Simulation summary

harmonic transition-state theory on optB88-vdW//rev-vdW-DF2 gives the reaction CHCHCC* → CHCC* + CH* on Ru(10-15) (remark: the same calculation in rev-vdW-DF2 missed its lab check on barriers) a log10(k1/s⁻¹), forward step, T = 200 °C of 3.2, a log10(k1/s⁻¹), forward step, T = 300 °C of 5.1, a log10(k1/s⁻¹), forward step, T = 400 °C of 6.3 and a lg(k_rev/s⁻¹) at 300 °C, site-normalised, unit coverages of 2.4.
r²SCAN+rVV10 predicts that silanol-terminated alpha-cristobalite SiO2 (101) surface (4.9 single OH/nm²) after a HF uptake of 4.9 molecules/nm² (1.63 nm² cell) has a broken back-bond count per simulation cell of 0.0.